DFT results

* hexagonal ZrTi2 in P6/mmm, (10-12) facet: r2SCAN surface energy 1.9 J/m²
* SrAl2As2O7 in R32, (10-11) surface: r2SCAN (remark: may be polar) surface energy 1.3 J/m²
* ScNb2Al4 in I4/mmm, (103) surface: PBEsol surface energy 2.1 J/m²
* V5SiB2 in I4/mcm, (102) surface: r2SCAN surface energy 3.3 J/m²
* WTe2 in Pmn21, (001) surface: r²SCAN+rVV10 surface energy 0.2 J/m²
* CaBi2S2F4 in I4/mmm, (101) surface: r2SCAN surface energy 0.6 J/m²
* trigonal PtAgBi2 in P-3m1, (0001) facet: r²SCAN+rVV10 surface energy 0.9 J/m²
* monoclinic CuCdAlTe3 in Cm, (11-2) facet: r²SCAN+rVV10 surface energy 0.5 J/m²